{"compound": "monoclinic ZrO2", "space_group": "P21/c", "system": "C on O's site", "method": "HSE", "defect magnetic moment μ in the q = +3 state [Bohr magnetons]": 1, "defect magnetic moment μ in the q = -2 state [Bohr magnetons]": 0}
{"compound": "brannerite-type copper(II) metavanadate", "space_group": "C2/m", "system": "(110)-oriented surface, O termination above O and V, from the bulk band edges", "method": "HSE", "electron affinity (EA) [eV]": 5.10}
{"compound": "Hf5TiN6", "space_group": "C2/m", "system": "(001) surface, ending in half a plane of Hf2Ti over 3 N", "method": "r²SCAN", "workfunction [eV]": 4.05}
{"compound": "Ba5Si2N6", "space_group": "P2_12_12_1", "system": "(001)-oriented surface, Ba termination above BaN, from the bulk band edges", "method": "HSE", "remark": "The ionisation energy lies outside the usual range, so it may be wrong", "ionization energy [eV]": 1.56}
{"compound": "SrIrO4", "space_group": "C2/c", "system": "neutral O vacancy, site 8f at 0.22 0.33 0.15, O-rich", "method": "r²SCAN", "E_form [eV]": 1.78}
{"compound": "spinel-type Fe2AlO4", "system": "(111)-oriented surface, Al termination above 4 O", "method": "r²SCAN", "workfunction [eV]": 4.57}
{"compound": "hexagonal lanthanum(III) oxide", "space_group": "P-3m1", "system": "diffusion of interstitial In, q = +1", "method": "r²SCAN", "(0 0 1) in-plane migration barrier [eV]": 0.73, "upper bound to the energy barrier for migration in three dimensions [eV]": 2.09}
{"compound": "Ca2GeO4", "space_group": "Pnma", "system": "interstitial H", "method": "DD-RSH-CAM", "trap level Et − Ev (+1/−1) [eV]": 5.75, "trap depth Ec − Et (+1/−1) [eV]": 1.94}
{"compound": "InVI4", "space_group": "C2/m", "method": "r²SCAN+U+rVV10", "on-site magnetic moment m_In [Bohr magnetons]": -0.19, "on-site magnetic moment m_V [Bohr magnetons]": 2.64}
{"compound": "RuAsTe", "space_group": "P2_1/c", "system": "Te vacancy, in the growth that favours it most", "method": "r²SCAN with HSE06 band edges", "remark": "further charges may be stable", "formation energy E_f of the defect with charge +1 for a Fermi level at the top of the valence band [eV]": 2.02, "formation energy E_f of the defect with charge 0 for a Fermi level at the top of the valence band [eV]": 2.78}
{"compound": "NaCuTiS3", "space_group": "Pnma", "system": "N on S's site, site 4c at 0.09 0.25 0.57, in the growth that favours it most", "method": "r²SCAN with HSE06 band edges", "ΔHf (EF = E_VBM + Eg/2) [eV]": 1.30}
{"compound": "TeF4 (tellurium(IV) fluoride)", "space_group": "P2_12_12_1", "system": "(100)-oriented surface, F termination above F (out of TeF), F, Te (out of TeF), F and F, from the bulk band edges", "method": "r²SCAN+rVV10", "electron affinity (EA) [eV]": 4.24}
{"compound": "pyrite-type ruthenium diselenide", "system": "Cl substitutional on Se", "method": "r²SCAN with HSE06 band edges", "unpaired-spin count for q = +1": 0.00, "unpaired-spin count for q = 0": 1}
{"compound": "zinc-blende cadmium(II) telluride", "space_group": "F-43m", "system": "vacancy-assisted diffusion of substitutional Be on Cd sites, q = -2", "method": "r²SCAN", "remark": "The lowest form's or the saddle's largest moves, in the smaller cell and then in HSE06, add up to over 0.8 Å, so HSE06's value is less sure", "Em (3D) [eV]": 1.43, "maximum saddle-point energy of jumps in which the solute moves [eV]": 1.43}
{"compound": "2H-copper scandium oxide", "space_group": "P6_3/mmc", "system": "O vacancy", "method": "r²SCAN with HSE06 band edges", "remark": "further charges may be stable", "unpaired-spin count for q = +2": 0.00, "unpaired-spin count for q = +1": 1, "unpaired-spin count for q = 0": 0.00}
{"compound": "K2Zn(H2P2O7)2·2H2O", "space_group": "P-1", "system": "F substitutional on O, site 2i at 0.05 0.21 0.77", "method": "HSE", "trap level Et − Ev (+1/−1) [eV]": 4.43, "trap depth Ec − Et (+1/−1) [eV]": 2.70}
{"compound": "zinc-blende ZnS", "space_group": "F-43m", "system": "interstitial S", "method": "r²SCAN with HSE06 band edges", "photoluminescence linewidth at room temperature for recombination of a conduction-band electron with the defect in charge state +1 [eV]": 0.35}
{"compound": "Bi2Se2S", "space_group": "R3m", "system": "Bi vacancy, site 3a at 0 0 0.2", "method": "r²SCAN+rVV10 with HSE06 band edges", "trap level Et − Ev (+1/−3) [eV]": 0.51, "trap depth Ec − Et (+1/−3) [eV]": 0.60}
{"compound": "MgxZn1−xWO4 (x = 0.35)", "space_group": "P2/c", "system": "random substitutional alloy", "method": "HSE", "computed Eg [eV]": 4.55}
{"compound": "zinc-blende indium monoarsenide", "space_group": "F-43m", "system": "Te substitutional on As, in the growth that favours it most", "method": "r²SCAN+rVV10 with HSE06 band edges", "ΔHf (EF = E_VBM + Eg/2) [eV]": -0.22}
{"compound": "PbxAg1−xSe (x = 0.633)", "space_group": "Fm-3m", "system": "random substitutional alloy", "method": "r²SCAN+rVV10", "ΔH_mix [meV/atom]": 50.6, "mixing enthalpy interaction parameter [eV per shared site]": 0.436, "mass per unit volume [g/cm³]": 8.17, "departure of the cell volume from Vegard's law (positive if larger) [%]": -0.3}
{"compound": "Y4PdGa12", "space_group": "Im-3m", "system": "(111) surface, ending in Pd over 3 Ga", "method": "r²SCAN", "workfunction [eV]": 4.29}
{"compound": "InGaZnO4 (indium gallium zinc oxide)", "space_group": "P2/m", "system": "Al-Al pair (Al_Zn–Al_Zn), an ordered alloy", "method": "HSE", "remark": "shallow levels aren't counted", "charge state with the lowest formation energy at every EF in the gap [e]": 2}
{"compound": "half-Heusler ZrRhSb", "system": "Te substitutional on Sb", "method": "HSE", "remark": "further charges may be stable", "trap level Et − Ev (+1/0) [eV]": 1.49, "trap depth Ec − Et (+1/0) [eV]": 0.05}
{"compound": "Mg2CdZnSe4", "space_group": "I-42m", "system": "Li substitutional on Mg", "method": "r²SCAN+rVV10 with HSE06 band edges", "remark": "further charges may be stable", "trap level Et − Ev (0/−1) [eV]": 0.67, "trap depth Ec − Et (0/−1) [eV]": 2.05}
{"compound": "CaIrO3", "space_group": "Cmcm", "system": "(011) surface, ending in 2 O over O", "method": "r²SCAN", "shift of the outer O atoms toward the vacuum, relative to the slab midplane [Å]": -0.06}
{"compound": "Ir4ZnB3", "space_group": "Pmmm", "system": "(011)-oriented surface, Zn termination above Ir, B, Ir and B", "method": "r²SCAN", "workfunction [eV]": 4.78}
{"compound": "LaTa3O9", "space_group": "C2/m", "system": "O vacancy, site 4i at 0.32 0 0.0, in the growth that favours it most", "method": "r²SCAN with HSE06 band edges", "remark": "further charges may be stable", "ΔHf (EF = E_VBM + Eg/2) [eV]": -2.77}
{"compound": "calcio-olivine (calcium orthosilicate)", "system": "(100)-oriented surface, Ca termination above 2 O, from the bulk band edges", "method": "HSE", "electron affinity (EA) [eV]": -0.43}
{"compound": "Ga2Si2O7", "space_group": "P2_1/c", "system": "(010)-oriented surface, 2 O termination above Ga, from the bulk band edges", "method": "HSE", "ionization energy [eV]": 9.19}
{"compound": "MgCdTeSe", "space_group": "R3m", "system": "N substitutional on Te, in the growth that favours it most", "method": "r²SCAN+rVV10 with HSE06 band edges", "formation energy E_f of the defect with charge 0 for a Fermi level at the top of the valence band [eV]": 2.87, "formation energy E_f of the defect with charge -1 for a Fermi level at the top of the valence band [eV]": 2.98}
{"compound": "Sr(O1−xNx)2 (x = 0.75)", "space_group": "I4/mmm", "system": "random substitutional alloy", "method": "r²SCAN", "mean magnitude of ms(N) inside atomic spheres [Bohr magnetons]": 0.14}